DFT results

* wurtzite ZnO, point defect Pd(Zn), q = +1, 3 unpaired spins: r2SCAN Pd–O interatomic distance (3 closest O neighbours) 2.06 Å, Pd–O stretching force constant for the 3 nearest O neighbors 7.4 eV/Å², distance between Pd and its 4th closest O neighbour 2.08 Å, k_stretch(Pd–O) for the 4th nearest O 6.8 eV/Å²